PET-MAD-S 1.6 (machine-learned potential) gives B3IrNb (space group Cmcm) a bulk modulus of 275 GPa. r²SCAN gives a neutral hafnium-on-gallium antisite defect (Hf_Ga) in Ga2Hf6Ru (space group P-62m) (calculated in a cell of 27 atoms) a mean outward shift of the defect site's first shell of neighbours of 0.043 Å and a largest shift of a host atom of 0.098 Å. MS0 gives Fe2PrSi2 (space group I4/mmm) a net magnetic moment of 0.69 μB/atom. r²SCAN predicts that the (11-20) Co2NiPd surface (space group P-6m2) (film 6.4 angstroms in thickness) has a surface energy of 1.97 J/m2. HSE06 predicts that a zinc atom occupying a tantalum lattice site (Zn_Ta) (6-fold site) in epsilon-tantalum nitride (space group P-62m) (1-in-18 replacement) has a density of states within about 0.4 eV of the Fermi level of 0.131 states/eV per atom. GGA-PBEsol gives the (11-20) AgIn3 surface (space group P-6m2) (film 6.5 angstroms in thickness) (remark: doubtful: the cells may differ in a second way, such as a distortion that only some of them made, so their differences needn't come from the stated change) a surface energy of 0.47 J/m2. GGA-PBEsol predicts that Y4Cd2MgZnAs4O4 (space group I-42m) has a bulk modulus of 77 GPa. r²SCAN predicts that a zinc atom occupying a tin lattice site (Zn_Sn) in Cu5Sn (space group F-43m) (1-in-4 replacement) has a lattice constant a of 6.819 Å, a mean distance from the doped site to its 16 nearest neighbours of 2.795 Å and a change in volume per atom of -1.378 %. GGA-PBEsol gives a neutral phosphorus-on-manganese antisite defect (P_Mn) in MnNi5P (space group P4/mmm) (28 atoms per supercell, pure elements as reference) a formation energy of -0.85 eV. r2SCAN+rVV10 predicts that the (110) surface of Ir4Ni5 (space group I4/mmm) (22.0 Å film) has a surface energy of 3.14 J/m2. DD-RSH-CAM gives a neutral hydrogen interstitial defect (H_i) in BaCl2O8 (space group Fddd) (calculated in a cell of 44 atoms) (remark: doubtful) a computed widest gap near the Fermi level of 6.169 eV. HSE03 gives the (11-20) BeCd2S4Zn surface (space group R3m) (film 9.6 angstroms in thickness) a computed band gap of 2.78 eV. In experiments on LiI (Fm-3m), the band gap is 6.1 eV (rock salt, mostly low-temperature values). r²SCAN predicts that rocksalt lithium iodide has a computed smallest direct gap of 5.233 eV. Experiment gives bulk PdSi (B31, Pnma) a band gap of 0 eV (a metal, no gap). HSE06 gives the (110) MnP-type palladium monosilicide surface (film 7.3 angstroms in thickness) a computed band gap of 0.00 eV. SevenNet-0+D3(BJ) (machine-learned potential) predicts that O substituting for S (site 1 of 2) in Rh2S3 (space group Pbcn) (1 in 24) has a substitution energy of 1.06 eV. GGA-PBEsol gives CoFe7 (space group P-6m2) a density of states within about 0.2 eV of the Fermi level of 1.292 states/eV per atom, a shear modulus (Hill average) of 195.3 GPa, a Young's modulus (Hill average) of 487.1 GPa, an elastic constant C11 of 592.8 GPa, an elastic constant C12 of 195.0 GPa and an elastic constant C13 of 164.2 GPa.